DFT results

Formula  Symmetry  Functional  Remark  Electron effective mass [m_e]
AcCsTe2  R-3m  PBEsol  -  0.47
ordered AlP0.8Sb0.2  I-4  BLYP+D3  doubtful  0.35
Rb2GeClBr3  Immm  r2SCAN  -  0.18
MnBaAs2O8  C2/m  r2SCAN+rVV10  not the ground state; doubtful  1.54
La4H8Br3Cl  Pm  BEEF-vdW  doubtful  4.75
SnBa2Te3  P-3m1  r2SCAN+SOC  -  0.27
Ba3SrO4  Cmmm  MN12-SX  doubtful  0.53
FeNaO6I  P312  r2SCAN+rVV10  doubtful  3.84
CdPb4S5  Immm  r2SCAN  -  0.23
Y2TeSe2  C2/m  PBEsol  -  0.31
Mg2Cu4SiGeSe8  Amm2  LDA  -  0.09
Pb3SrNaB3N6  R-3m  HSE06  -  0.35